{"compound": "cubic rocksalt (B1) GaN with calcium and germanium substituting 12.5% and 12.5% of the cations, respectively", "system": "unstressed, disorder represented by a single Ga₃₆Ca₆Ge₆N₄₈ quasirandom cell", "method": "r2SCAN+rVV10", "mean Bader charge of Ga [e]": 1.65, "mean Bader charge of Ge [e]": 2.04, "mean Bader charge of Ca [e]": 1.46, "mean Bader charge of N [e]": -1.67}
{"compound": "B3-type GaN with cation-site occupancies of 12.5% Sr and 12.5% Sn", "system": "unstressed, disorder represented by a single Ga₃₆Sr₆Sn₆N₄₈ quasirandom cell", "method": "r2SCAN+rVV10", "mean Bader charge of Ga [e]": 1.62, "mean Bader charge of Sn [e]": 1.97, "mean Bader charge of Sr [e]": 1.44, "mean Bader charge of N [e]": -1.64}
{"compound": "layered hexagonal (held flat) GaN with Li on 2.08% of the cation sites and Hf on 4.17% of the cation sites", "system": "stress-free, one quasi-random Ga45Hf2LiN48 cell", "method": "r2SCAN+rVV10", "mean Bader charge of Ga [e]": 1.70, "mean Bader charge of Hf [e]": 2.38, "mean Bader charge of Li [e]": 0.88, "mean Bader charge of N [e]": -1.71}
{"compound": "Ga/V co-doped tetragonal ZrO₂ (P42/nmc) with 9.38% Ga and 9.38% V on the cation sites", "system": "unstressed, disorder represented by a single Zr₂₆Ga₃V₃O₆₄ quasirandom cell", "method": "r2SCAN+rVV10", "remark": "the tetragonal cell is distorted, and is tetragonal only on average", "mean Bader charge of Ga [e]": 1.99, "mean Bader charge of Zr [e]": 2.69, "mean Bader charge of V [e]": 2.36, "mean Bader charge of O [e]": -1.30}
{"compound": "rock salt GaN with Be on 8.33% of the cation sites and Si on 8.33% of the cation sites", "system": "stress-free, one quasi-random Ga40Be4Si4N48 cell", "method": "r2SCAN+rVV10", "mean Bader charge of Ga [e]": 1.76, "mean Bader charge of Si [e]": 3.12, "mean Bader charge of Be [e]": 1.73, "mean Bader charge of N [e]": -1.87}
{"compound": "GaN:Mg (rock salt, 18.8 cation% Mg, 6.25% of N sites vacant for charge compensation)", "system": "unstressed, disorder represented by a single Ga₃₉Mg₉N₄₅ quasirandom cell", "method": "r2SCAN+rVV10", "mean Bader charge of Ga [e]": 1.68, "mean Bader charge of Mg [e]": 1.72, "mean Bader charge of N [e]": -1.80}